DFT results

compound & system & method & remark & I-projected weight of the conduction-band edge [%] & spin splitting at the bottom of the conduction band (E$_{minority}$ − E$_{majority}$) [eV] \\
\hline
2H-WS2 (P63/mmc) with I on 2.08% of the S sites (7.7×10²⁰ cm⁻³) & bulk layered crystal, periodic array of neutral dopants, at the undoped r2SCAN+rVV10 lattice, no spin-orbit coupling & TASK on r2SCAN+rVV10 geometries & not checked against measurements; its carriers are neither clearly free nor bound & 2.6 & 0.016 \\